Computed values

- Sb adsorbed on free-standing monolayer 1T-HfSe$_{2}$: DFT-HSE06 (remark: depends on the cell's size; a charge is only barely stable; such values missed their lab check) (0/1−) thermodynamic transition level above the valence band edge 1.30 eV, (0/1−) thermodynamic transition level below the conduction band edge 0.06 eV, absolute (0/-1) transition level (vacuum level = 0) -4.84 eV
- 1T-ZrSe$_{2}$ (monolayer, free-standing), defect: V_Zr: dielectric-dependent range-separated hybrid r²SCAN (remark: one charge is never the lowest in HSE06 (negative U); such values missed their lab check) (0/1−) thermodynamic transition level above the valence band edge 1.39 eV, (0/1−) thermodynamic transition level below the conduction band edge 0.43 eV, absolute (0/-1) transition level (vacuum level = 0) -5.11 eV, (1−/2−) thermodynamic transition level above the valence band edge 1.02 eV, (1−/2−) thermodynamic transition level below the conduction band edge 0.81 eV, absolute (-1/-2) transition level (vacuum level = 0) -5.48 eV
- monoclinic hafnium oxide, V$_{\mathrm{O}}$–La$_{\mathrm{Hf}}$ complex, 3-fold Hf-coordinated O site, mean distance 2.08 Å, total magnetic moment 0 μB for q = -1 and 1 μB for q = -2: DFT-r2SCAN (remark: one charge would lose its carrier to a band; this method missed its lab check) (1−/2−) thermodynamic transition level above the valence band edge 4.64 eV, (1−/2−) thermodynamic transition level below the conduction band edge -0.05 eV
- zinc blende GeSi (space group F$\bar{4}$3m), point defect Br$_{\mathrm{Ge}}$: DFT-HSE06 (remark: a charge may not be stable; a lower state may be missing) (2+/1+) thermodynamic transition level above the valence band edge 0.17 eV, (2+/1+) thermodynamic transition level below the conduction band edge 0.92 eV
- silicon carbodiimide nitride (space group Aea2), point defect P$_{\mathrm{C}}$: DFT-HSE06 (remark: the host's gap may be too narrow; this method missed its lab check) (1+/0) thermodynamic transition level above the valence band edge 1.32 eV, (1+/0) thermodynamic transition level below the conduction band edge 4.49 eV, (0/1−) thermodynamic transition level above the valence band edge 2.23 eV, (0/1−) thermodynamic transition level below the conduction band edge 3.58 eV
- rutile magnesium fluoride (space group P4$_{2}$/mnm), point defect C$_{\mathrm{i}}$: G0W0 from r²SCAN + r²SCAN relaxation energies (remark: a lower state may be missing; an unsure finite-size correction; the host's gap may be too narrow; not converged with the cell's size; not checked against measurements) (4+/2+) thermodynamic transition level above the valence band edge 3.58 eV
- Ta_Mo-V_Te defect pair in a free-standing 2H-MoTe$_{2}$ monolayer: dielectric-dependent range-separated hybrid r²SCAN (remark: the defect holds the carrier little better than the perfect sheet does; such values missed their lab check) (1−/2−) thermodynamic transition level above the valence band edge 2.03 eV, (1−/2−) thermodynamic transition level below the conduction band edge -0.13 eV, absolute (-1/-2) transition level (vacuum level = 0) -3.36 eV
- substitutional CO at the Se site in a freestanding InSe monolayer: DFT-HSE06 (remark: a charge is only barely stable; such values missed their lab check) (2+/1+) thermodynamic transition level above the valence band edge 0.03 eV, (2+/1+) thermodynamic transition level below the conduction band edge 2.24 eV, absolute (+2/+1) transition level (vacuum level = 0) -6.40 eV
- tungsten trioxide (space group P2$_{1}$/c), point defect F$_{\mathrm{i}}$: DFT-HSE06 (remark: a lower state may be missing; the host's gap is unsure; this method missed its lab check) (1+/1−) thermodynamic transition level above the valence band edge 1.77 eV, (1+/1−) thermodynamic transition level below the conduction band edge 1.33 eV
- zinc atom replacing tin in a free-standing 1T-SnS$_{2}$ monolayer: r²SCAN+rVV10+SOC (remark: one charge is never the lowest in HSE06 (negative U); such values missed their lab check) (0/1−) thermodynamic transition level above the valence band edge 1.42 eV, (0/1−) thermodynamic transition level below the conduction band edge 0.53 eV, absolute (0/-1) transition level (vacuum level = 0) -5.69 eV, (1−/2−) thermodynamic transition level above the valence band edge 1.68 eV, (1−/2−) thermodynamic transition level below the conduction band edge 0.28 eV, absolute (-1/-2) transition level (vacuum level = 0) -5.43 eV
- α-silicon nitride (space group P31c), point defect Pt$_{\mathrm{i}}$: r²SCAN with HSE06 band edges (remark: a lower state may be missing; spin-orbit coupling matters here, and is left out; less sure for a partly filled d or f shell; an unsure finite-size correction; the host's gap may be too narrow) (2+/1+) thermodynamic transition level above the valence band edge 1.19 eV, (2+/1+) thermodynamic transition level below the conduction band edge 4.95 eV
- indium gallium zinc oxide (space group R3m), point defect Na$_{\mathrm{i}}$: DD-RSH-CAM + a hydrogenic model with r²SCAN's band mass (remark: a lower state may be missing; the host's gap may be too wide; this method missed its lab check) (1+/0) thermodynamic transition level above the valence band edge 4.44 eV, (1+/0) thermodynamic transition level below the conduction band edge 0.03 eV